First-principles data

TaNb2VO10 in Amm2 / GGA-PBE (remark: doubtful) / direction-averaged hole mass m_h (harmonic mean): 2.905 m₀
sodium strontium tin oxide (Na2SrSnO4) in P-6m2, [0001] axis strained uniaxially by -0.8% / GLLB-SC / direction-averaged hole mass m_h (harmonic mean): 2.907 m₀
lithium fluoride (LiF) in Fm-3m / LDA (remark: doubtful) / direction-averaged hole mass m_h (harmonic mean): 2.258 m₀
Hf2O5Sr2Te in I422, at a pressure of 2 GPa / GGA-PBEsol / direction-averaged hole mass m_h (harmonic mean): 0.340 m₀
HfTiBr8 in P2 / PBE+D3(BJ) (remark: doubtful) / direction-averaged hole mass m_h (harmonic mean): 1.183 m₀
yttrium gallium indium nitride (YGaInN3) in P3m1 / r2SCAN+rVV10 (remark: doubtful) / direction-averaged hole mass m_h (harmonic mean): 0.673 m₀
O6Sb2W in Aea2, (010) biaxial strain, ε = -1% / r²SCAN (remark: doubtful) / direction-averaged hole mass m_h (harmonic mean): 1.764 m₀
ordered In0.2Ga0.2Al0.6N in R3m / PW91 / direction-averaged hole mass m_h (harmonic mean): 0.676 m₀
MgCd2Zn2O5 in C2/m / GGA-PBE (remark: doubtful: the gap is so narrow that the bands may be inverted) / direction-averaged hole mass m_h (harmonic mean): 1.125 m₀
BaCaHf2O6 in P4/mmm, on the lattice of BaSrHf2O6 / rev-vdW-DF2 (remark: doubtful) / direction-averaged hole mass m_h (harmonic mean): 1.266 m₀
ordered Mg0.2Hg0.2Zn0.6S in R3m / LDA / direction-averaged hole mass m_h (harmonic mean): 0.463 m₀
Sc2GeSiO7 in Cm / GGA-PBE (remark: doubtful) / direction-averaged hole mass m_h (harmonic mean): 3.040 m₀
potassium indium chloride (KIn2Cl3) in Immm / GGA-PBE (remark: doubtful) / direction-averaged hole mass m_h (harmonic mean): 0.621 m₀
WMoSeTe3 in P3m1, +1% biaxial strain in the (0001) plane / rev-vdW-DF2 (remark: doubtful) / direction-averaged hole mass m_h (harmonic mean): 1.310 m₀
lithium cobalt chloride (Li2CoCl4) in Cmmm, (001) biaxial strain, ε = -4.5% / r²SCAN (remark: doubtful) / direction-averaged hole mass m_h (harmonic mean): 6.447 m₀
ZrTiCl8 in P2, +1% biaxial strain in the (001) plane / r²SCAN (remark: doubtful) / direction-averaged hole mass m_h (harmonic mean): 1.937 m₀
K2NiF4-type MnO4Sr2, [100]–[001] shear strain: +1.12% / LDA (remark: doubtful) / direction-averaged hole mass m_h (harmonic mean): 2.928 m₀
raspite (O4PbW) in P21/c, [100] axis strained uniaxially by +1% / GGA-PBE / direction-averaged hole mass m_h (harmonic mean): 0.767 m₀ / energy difference ΔE with respect to the unstrained lattice: 0.148 meV per atom / uniaxial stress (tension positive): 0.467 GPa
titanium oxide (TiO2) in Pnma, (001) biaxial strain, ε = +1.5% / GFN1-xTB (tight binding) (remark: doubtful: it relaxed to a cell whose proportions differ from the given one's by over 8%) / direction-averaged hole mass m_h (harmonic mean): 1.260 m₀ / energy difference ΔE with respect to the unstrained lattice: 1.094 meV per atom / average in-plane stress (σ_xx + σ_yy)/2 (tensile > 0): 0.813 GPa; vs lab value: unstrained TiO2 (anatase, I41/amd): hole mass = 0.8 m_e (298 K)
SeTeW in P63mc, [11-20] axis strained uniaxially by -1% / LDA / direction-averaged hole mass m_h (harmonic mean): 1.000 m₀
AlB7N8 in P-6m2, at 1.5 GPa / optB88-vdW / direction-averaged hole mass m_h (harmonic mean): 1.361 m₀
ordered Hf0.5Ti0.5O2 in Pnc2, (001) biaxial strain, ε = -2.4% / GGA-PBEsol (remark: doubtful) / direction-averaged hole mass m_h (harmonic mean): 1.259 m₀
Ga4NP3 in P-4m2, +2.25% shear strain between [100] and [001] / r²SCAN / direction-averaged hole mass m_h (harmonic mean): 0.231 m₀ / energy difference ΔE with respect to the unstrained lattice: 2.227 meV per atom / stress in shear: 1.790 GPa
potassium sodium gallium phosphide (K2NaGaP2) in Ibam / GGA-PBE (remark: doubtful) / direction-averaged hole mass m_h (harmonic mean): 0.523 m₀
anhydrite II (CaO4S), [100] axis strained uniaxially by +1.6% / LDA (remark: doubtful) / direction-averaged hole mass m_h (harmonic mean): 3.978 m₀
Pb2HfZrO6 in P4mm, -1% biaxial strain in the (100) plane / GGA-PBE (remark: doubtful) / direction-averaged hole mass m_h (harmonic mean): 0.568 m₀
LaOPZn in P4/nmm, (100) biaxial strain, ε = +1% / LDA / direction-averaged hole mass m_h (harmonic mean): 0.397 m₀
tetragonal O3PbV / r²SCAN (remark: doubtful) / direction-averaged hole mass m_h (harmonic mean): 6.726 m₀
O4SiTi in P2, (100) biaxial strain, ε = +1.5% / PBEsol+U (remark: doubtful) / direction-averaged hole mass m_h (harmonic mean): 2.563 m₀
Sr2BN2Br in R-3m, -3% biaxial strain in the (0001) plane, other dimensions held / revPBE+D3(BJ) (remark: doubtful) / direction-averaged hole mass m_h (harmonic mean): 3.008 m₀
aluminum oxide (Al2O3) in R-3, [0001] axis strained uniaxially by +2% / LDA / direction-averaged hole mass m_h (harmonic mean): 2.091 m₀
ordered Sc0.75In0.25N in C2/m, (001) biaxial strain, ε = -1% / revPBE / direction-averaged hole mass m_h (harmonic mean): 0.593 m₀